crystal	space group	system	theory	remark	result
HfO2 (orthorhombic, (100) orientation) on Al2O3 (amorphous)	-	Al atom (bonded to 6 O at 1.91 to 2.01 Å; 1.0 Å into the amorphous Al2O3 from the interface) in a stack	HSE06 ΔSCF	atoms' shifts narrowly missed their lab check; one small model of the interface; the frozen core made Al's shifts 12% off in test molecules	core-level Al 2p binding-energy shift (relative to the mean line inside the amorphous Al2O3) 0.32 eV
ZnO	-	pair made of interstitial hydrogen and a missing zinc atom, defect charge +1, total spin 1, approximate point group Cs	r2SCAN on HSE06 geometries	-	net spin on all the H atoms 0.00 electrons; net spin on all the O atoms 1.80 electrons; net spin on all the Zn atoms 0.20 electrons
a free-standing (100) film of 6 cation layers cut from antipolar orthorhombic (Pbca) ZrO2	-	indexed on a 10.1 × 5.3 × 5.1 Å cell, with 1 HCl taken up on each face per 27 Å² cell	HSE06 on r2SCAN+rVV10 geometries	not checked against measurements; sensitive to the arrangement of H; the k-mesh can miss a band edge	electron affinity (from the bulk band edge, mean of both faces) 3.69 eV
the gas-phase dissociation TeI3 → TeI2 + I	-	-	B2GP-PLYP-D3(BJ)//ωB97X-D3(BJ)	not checked against measurements	bond dissociation energy at 0 K 0.65 eV
low quartz (SiO2)	-	pair made of sulfur at the oxygen position and carbon at the oxygen position, net charge 0 e	r2SCAN	such values missed their lab check; the frozen core may make Si's shifts 10 to 20% too large	initial-state Si 2p binding-energy shift from the perfect crystal (one atom 1.9 Å from the defect's centre, the lower in value of 2 sorts there) -0.75 eV; initial-state Si 2p binding-energy shift from the perfect crystal (one atom 1.9 Å from the defect's centre, the higher in value of 2 sorts there) -0.67 eV; initial-state Si 2p binding-energy shift from the perfect crystal (one atom 2.8 Å from the defect's centre) 0.27 eV; initial-state Si 2p binding-energy shift from the perfect crystal (one atom 3.4 Å from the defect's centre) 0.42 eV
Si(100)(2×1)-F, one F atop each dimer atom	-	etch step (*Si)2(*SiF)GeF + HF(g) → (*Si)2GeF2 + *SiHF (HF breaking the Ge-Si dimer bond; Ge in place of the reacting Si atom), 1.18 nm² surface cell	RPBE//r2SCAN+rVV10	not checked against measurements	adsorption energy before reaction (negative if bound) -0.03 eV; reaction energy (from the separated reactants to the product) -0.11 eV
gas-phase reaction Hf(CH3O)(MeCp)2(CH3) + Si(OH)(NH2)3 → Hf(OSi(NH2)3)(MeCp)2(CH3) + CH3OH	-	second reactant: a molecular model of a silanol on nitride; surface modeled: silicon nitride	ωB97X-D3(BJ)	-	activation entropy at 298 K and 1 bar (from separated reactants, singlet path) -212.7 J/(mol K); zero-point contribution to the activation enthalpy (from separated reactants, singlet path) -1.5 kJ/mol
amorphous WO3 with 4.1 OH per nm² (a model of tungsten's native oxide), carrying the product of O-H* + Ru(EtCp)2 → O-Ru(EtCp)* + EtCpH	-	reaction Ru(EtCp)* + H2 → RuH(EtCp)* + H* (with that H on an atom that held the fragment), 1.46 nm² cell	optB88-vdW//r2SCAN+rVV10	not checked against measurements; may be too low, as electrons probably enter the slab's coarsely sampled conduction band; one patch of a glass that a learned potential made	activation barrier (from the adsorbed state) 1.27 eV; transition-state energy (relative to the separated reactants) 0.93 eV; reaction energy (from the separated reactants to the adsorbed products) 0.36 eV
gaseous NEt⁺	-	rearranged, cation of: ethylnitrene	ωB97M-V//ωB97X-D3(BJ)	-	ground-state spin multiplicity 2
gaseous Ir(hfac)⁻	-	doublet, anion of: (hexafluoroacetylacetonato)iridium	B2GP-PLYP-D3(BJ)//ωB97X-D3(BJ)	-	electronic energy of the quartet relative to the doublet 0.36 eV
Ta3Be2	P4/mbm	cell and coordinates from the r²SCAN meta-GGA	LAK	-	ballistic conductance per area (across the (001) plane) 0.983 ×10¹⁵ S/m²; ballistic conductance per area (across the (100) plane) 0.685 ×10¹⁵ S/m²; ballistic conductance per area (across the (110) plane) 0.670 ×10¹⁵ S/m²; ballistic conductance per area (across the (101) plane) 0.933 ×10¹⁵ S/m²; ballistic conductance per area (across the (111) plane) 0.893 ×10¹⁵ S/m²
In-Ga-Zn oxide (amorphous, 5:1:6 metal atomic ratio)	-	O vacancy holding one H (charge 0; as H on metal; the missing O was bonded to 2 In and 2 Zn; nearest metals In at 2.0 Å, Zn at 2.0 Å, In at 2.2 Å, Zn at 2.7 Å and Ga at 3.6 Å)	HSE06 on r2SCAN geometries	not checked against measurements; a learned potential made the glass; this form is never the stable one in HSE06	standard deviation of the whole ESR pattern from In, Ga and H hyperfine splittings 497.3 mT; standard deviation of the whole ESR pattern from In, Ga and H hyperfine splittings (without the nucleus that adds most) 12.8 mT; participation ratio of the spin (as a share of a cell of about 160 atoms) 0.026